Computed values

polar o-phase (Pca21) ZrO2 (010) film with 5 layers of metal ions and vacuum on both sides, c as the polar axis, unpassivated by one-shot HSE06 on r²SCAN+rVV10 orbitals and geometries (remark: not checked against measurements; it may have no barrier to the lower form; only metastable; the k-mesh can miss a band edge) -> surface ionization potential on the side where the vacuum level lies higher 8.04 eV, ionisation energy on the lower-vacuum-level side 7.99 eV, electron affinity χ on the side with the higher vacuum level 3.13 eV, electron affinity (EA) on the lower-vacuum-level side 3.08 eV, theoretical bandgap energy (counting any surface states) 4.91 eV
polar orthorhombic (Pca21) HfO2 with Si on 6.25% of the cation sites, (001) film at 0% biaxial strain, one quasi-random Hf30Si2O64 cell, single domain, axis 1 the long one and 3 along the polarization as counted from fluorite by r2SCAN (remark: not checked against measurements) -> substrate-clamped piezoelectric constant d33,f in the out-of-plane direction -5.42 pm/V
elementary step CH3CH(CH3)CH3* → CH3CH(CH2)CH3* + H* at the Al/Ir-terminated (110) surface of IrAl by RPBE//rev-vdW-DF2 -> saddle-point energy with respect to the gaseous reactant 1.07 eV
amorphous InGaZnO4 generated with a cooling rate of 270 K/ps, O atom (bonded to 2 In and 2 Zn at 2.00 to 2.18 Å), defect-free, melt-quenched sample 5 by r²SCAN with semicore states (remark: such values missed their lab check; a learned potential made the glass) -> ¹⁷O quadrupole coupling constant (C_Q) 1.72 MHz
product complex of the gas-phase ligand exchange Pt(acac)2 + Al(CH3)3 → Pt(acac)(CH3) + Al(acac)(CH3)2, singlet; acac: acetylacetonate by PBE0-D3(BJ)//ωB97X-D3(BJ) (remark: not checked against measurements) -> enthalpy relative to the separated reactants at 298 K -290.1 kJ/mol
amorphous Si2N2O substrate exposing 1.7 NH2, 3.4 OH and 3.4 NH sites per square nanometer, reaction O-H* + PH3 → O-PH2* + H2, 1.18 nm² periodic slab model by r²SCAN+rVV10 (remark: this method missed its lab check on barriers; its edge-sharing tetrahedra may be unusually reactive; one patch of a glass that a learned potential made; the slab has a lower form) -> activation barrier from the adsorbed state 2.69 eV, saddle-point energy relative to the isolated reactants 2.35 eV
CH3C(N)NC(a) → CH3CN(a) + CN(a), CoAl(110), Al/Co termination by harmonic transition-state theory on optB88-vdW//rev-vdW-DF2 (remark: the same calculation in rev-vdW-DF2 missed its lab check on barriers) -> log10(k_rev/s⁻¹) at 300 °C, per site at unit coverages 2.2
Ta(NMe2)5 adsorbed on Ru(0001), with a full layer of H in fcc hollows, coverage 0.99 per nm², reacted: TaC10H31N5 (with H from the surface, unbound) by r²SCAN+rVV10 (remark: not checked against measurements; other products may be lower) -> adsorption energy of the reacted state relative to the gas-phase molecule (negative if exothermic) -1.33 eV
amorphous In-Ga-Zn-O (In:Ga:Zn = 10:1:1), O atom (bonded to 3 In and 1 Zn; 3.58 Å from the defect) at an O vacancy (charge +2; the missing O was bonded to 3 In; nearest metals In at 2.1 Å, In at 2.3 Å, In at 2.5 Å, In at 2.9 Å and In at 3.4 Å) by LAK on r²SCAN geometries (remark: such values missed their lab check; a learned potential made the glass; the sign means little, as η is near 1) -> ¹⁷O quadrupole coupling constant (C_Q) -2.19 MHz
rock salt Al0.75Sc0.25N with Zn on 12.5% of the cation sites and compensating vacancies on 4.17% of the N sites, stress-free, one quasi-random Al30Sc12Zn6N46 cell by LDA (remark: the same calculation in r2SCAN+rVV10 missed its lab check) -> total energy relative to the wurtzite structure 24.2 meV per formula unit
Al(N(CH3)3) adsorbed on Ir(111) by r²SCAN+rVV10//rev-vdW-DF2 (remark: the same calculation in rev-vdW-DF2 missed its lab check) -> formation energy relative to Al(s), CH4(g), NH3(g) and H2(g) -0.50 eV
atomic Cl adsorbed on hydroxylated β-Ga2O3(010), with 5.8 terminal OH and 5.8 bridging OH per nm², coverage 0.73 per nm² by r²SCAN+rVV10 (remark: not checked against measurements) -> binding energy to the surface (negative if bound) -1.00 eV, adsorption energy relative to ½ Cl2 0.31 eV
F-for-O substitution in amorphous In-Ga oxide with 1 In to every 2 Ga, n-type limit (EF at the CBM), references ½F2 and ½O2 by r2SCAN (remark: a learned potential made the glass; not checked against measurements; some sites trap no further electrons) -> root-mean-square deviation of the formation energy from its site average, charge +1 0.33 eV
amorphous SiO2 with 4.1 OH/nm², reaction O-H* + Hf(OtBu)4 → O-Hf(OtBu)3* + tBuOH (Hf(OtBu)4 = tetrakis(tert-butoxo)hafnium) at a full inhibitor layer of butylphosphonic acid (bound by BuPO3H2 + OH* → PC4H10O3* + H2O; 3.4 per nm²), less one molecule per cell,, at a gas pressure of 10 Pa, in a 1.45 nm² simulation cell by transition-state theory on ωB97M-V//r²SCAN+rVV10 (remark: not checked against measurements; from a constrained structure, not a true saddle; one patch of a glass that a learned potential made; the separated products may be too high; the slab has a lower form; with estimated vibrations) -> log10 of the net rate per site in s⁻¹ at 150 °C, ignoring competing reactions -12.4, log10 of the net rate per site in s⁻¹ at 250 °C, ignoring competing reactions -11.6, log10 of the net rate per site in s⁻¹ at 350 °C, ignoring competing reactions -11.1
reaction NbCl5(g) + e⁻ → NbCl4⁺(g) + Cl⁻(g) + e⁻ by B2GP-PLYP-D3(BJ)//ωB97X-D3(BJ) (remark: not checked against measurements) -> thermochemical reaction threshold ΔE(0 K) 7.12 eV
interstitial N at the coincidence interface of RuAl(110) with N-terminated TiN(111), Γ = 1/1.64 atoms/nm², 13:21 interface supercell, twisted by 11.3°, TiN lattice strained 1.7% and -1.2% by RPBE (remark: the same calculation in r2SCAN missed its lab check; an idealized interface, with no sites tried inside the TiN) -> Δ(2γ_int) per solute atom in the Rice-Wang model, solute on the RuAl fracture surface (negative = embrittling) -1.36 eV
alpha-gallium nitride, nitrogen–nitrogen complex (N_i–N_i), charge +2, Cs symmetry, local vibrational mode: the 2nd highest of 8 found about its light atoms, shared by the defect's N and N by PBEsol at r²SCAN's lattice (remark: the defect has a further local mode, which wasn't calculated) -> harmonic frequency ω 1295 cm⁻¹
pair of neutral N and Zr atoms in vacuum, lowest electronic state found, unrestricted calculation by scalar-relativistic r²SCAN -> expectation value of S² at a separation of 0.15 Å 0.75, expectation value of S² at a separation of 0.2 Å 0.75, expectation value of S² at a separation of 0.25 Å 3.76, expectation value of S² at a separation of 0.3 Å 3.76, expectation value of S² at a separation of 0.35 Å 3.76, expectation value of S² at a separation of 0.4 Å 3.76
gas-phase reaction Mo(NtBu)2(StBu)2 → Mo(NtBu)2(StBu) + StBu by ωB97M-V//PBE0-D3(BJ) (remark: not checked against measurements) -> bond-breaking enthalpy at 298 K 325.9 kJ/mol, free energy change ΔG for the reaction at 298 K, 1 bar 263 kJ/mol, free energy change ΔG for the reaction at 500 K, 1 bar 217 kJ/mol, free energy change ΔG for the reaction at 700 K, 1 bar 171 kJ/mol
diamond cubic Si in Fd-3m, Zn on Si's site, charge -1, spin 1/2, about Cs symmetry, nucleus: Si with 4 Si at 2.35 to 2.36 Å, 5.98 Å from the atom with the most spin by DD-PBE0 on HSE06 geometries (remark: the isotropic part lacks core polarization) -> isotropic hyperfine constant a(²⁹Si) -7.80 MHz, anisotropic part b of the silicon-29 hyperfine interaction (where A∥ = a + 2b) -3.42 MHz
4H-silicon carbide in #186, magnesium–vacancy complex (MgSi–VSi), 4H polytype, charge +1, spin 3/2, on the quasi-cubic site of Si and the quasi-cubic site of Si, about C1 symmetry, nucleus: C with 4 Si at 1.88 to 1.90 Å, 2.94 Å from the atom with the most spin by PBEsol on HSE06 geometries (remark: a state with opposed spins is lower; the ground state is unsure) -> A_iso(¹³C) 7.03 MHz, ¹³C anisotropic hyperfine parameter b (A∥ = a + 2b) 2.79 MHz, integrated spin magnetization in the atom's Voronoi volume 0.093 electrons
Ga-Zn-O in the amorphous phase (Ga:Zn at. ratio 1:2), H atom (neighbours Zn at 1.78 Å (which has 4 O), Zn at 1.81 Å (3 O), Zn at 1.98 Å (4 O); nearest O at 2.46 and 2.54 Å) at interstitial H (charge 0; as H on metal; nearest metals Zn at 1.8 Å, Zn at 1.8 Å, Zn at 2.0 Å, Zn at 2.6 Å and Ga at 2.8 Å) by LAK on r²SCAN geometries (remark: a learned potential made the glass; the structure isn't a minimum in HSE06; this form is never the stable one in HSE06) -> l = 0 component of the spin population in the atom's PAW augmentation sphere 0.143 electrons
ZrO2:(Gd,Nb) in the polar Pca2₁ phase, on 3.12% and 3.12% of cation sites respectively, cell and ions relaxed to zero stress, single Zr30GdNbO64 SQS cell by r²SCAN+rVV10 -> ⟨Z*⟩ of Gd 4.10 e, ⟨Z*⟩ of Zr 5.38 e, ⟨Z*⟩ of Nb 6.26 e, ⟨Z*⟩ of O -2.69 e
cubic Al (aluminum) in #225, Ge_Al at the ISF on the (111) plane, referenced to the corresponding site in the bulk crystal by r²SCAN (VASP) (remark: not checked against measurements) -> segregation energy in a hexagonally stacked layer 1.2 Å from the fault centre -0.070 eV, E_seg (cubic stacking, 3.5 Å from the fault midplane) -0.002 eV, E_seg (cubic stacking, 5.8 Å from the fault midplane) -0.019 eV, E_seg (cubic stacking, 10.4 Å from the fault midplane) 0.003 eV
non-polar orthorhombic (Pbcn) HfO2 with Al on 12.5% of the cation sites and compensating vacancies on 3.12% of the O sites, with the dopants filling adjacent cation planes in turn, normal to the polar phase's b axis, no applied stress or strain, modeled with a Hf28Al4O62 cell by r²SCAN+rVV10 (remark: not checked against measurements) -> theoretical bandgap energy (counting any defect levels) 4.61 eV
amorphous In-Ga-Zn-O (In:Ga:Zn = 5:1:3), O atom (neighbours Ga at 1.84 Å (which has 4 O), In at 2.09 Å (5 O), In at 2.14 Å (6 O)), defect-free, melt-quenched sample 2 by HSE06 ΔSCF on r²SCAN geometries (remark: not checked against measurements; a learned potential made the glass) -> ΔBE(O 1s) relative to the O mean in the defect-free film 0.31 eV
reaction H2O* + O* → 2 OH* on Si-terminated tetragonal MoSi2(112) by RPBE//rev-vdW-DF2 (remark: not checked against measurements) -> reaction energy with each species adsorbed separately -1.58 eV
loss of Cl⁻ from gaseous Si(CF3)Cl2⁻ to give Si(CF3)Cl by ωB97M-V//ωB97X-D3(BJ) (remark: not checked against measurements) -> energy of dissociation at 0 K 2.69 eV
In-Zn-O in the amorphous phase (In:Zn at. ratio 1:1), In atom (neighbours O at 2.00, 2.13, 2.25 and 2.32 Å; H at 1.80 and 2.36 Å; nearest metal Zn at 2.96 Å; 1.8 Å from the defect) at an O vacancy holding two H (charge 0; as two H on metals; the missing O was bonded to 4 In; nearest metals In at 2.1 Å, In at 2.2 Å, In at 2.2 Å, In at 2.3 Å and Zn at 3.5 Å) by HSE06 on r²SCAN geometries (remark: such values missed their lab check, which had only other elements; a learned potential made the glass) -> ¹¹⁵In quadrupolar coupling constant C_Q -413 MHz, electric field gradient asymmetry parameter 0.38
short-circuited Mo(110)/ZrO2(100)/Mo(110) capacitor with a tetragonal (P42/nmc) film, 8 cation planes thick, clamped to the polar phase's lattice, pseudocubic indices, fourfold axis in the plane along the polar phase's long axis, bcc Mo strained to fit the film, abrupt single-domain model by r²SCAN+rVV10 (remark: not checked against measurements) -> strength of the electric field in the film perpendicular to its plane 0.0 MV/cm
cubic aluminum arsenide, iron interstitial (Fe_i), 1×10^20 uncharged defects per cm³, each with 2 unpaired electrons by HSE06 (partly with r²SCAN force constants) + T-matrix and Boltzmann transport (remark: the same calculation in r2SCAN missed its lab check; leaves out scattering by the defect's spin or reorientation) -> phonon thermal conductivity degradation (T = 300 K) 48 %, increase in inverse thermal conductivity at room temperature 9.3 m K/kW
polar orthorhombic HfO2 containing Sn on 6.25% of cation sites and uncompensated V_O on 3.12% of O sites, unstressed, one Hf30Sn2O62 special quasi-random structure, single-domain, long axis labelled 1, positive 3 along the polarization relative to the fluorite parent phase by HSE06 (remark: not checked against measurements) -> piezoelectric coefficient e33 -1.16 C m⁻², piezoelectric coefficient e31 -1.97 C m⁻², piezoelectric coefficient e32 -1.55 C m⁻², piezoelectric coefficient e15 -0.42 C m⁻², piezoelectric coefficient e24 0.45 C m⁻²